Calculated properties

compound  space group  functional  remark  enthalpy of mixing ΔH_mix from the P3m1 end members SnGe2Se2Te and SnGe2S2Te [meV per atom]
Sn3Ge6SeS5Te3  P31m  LDA  doubtful: it includes the strain energy of another functional's geometry  0.034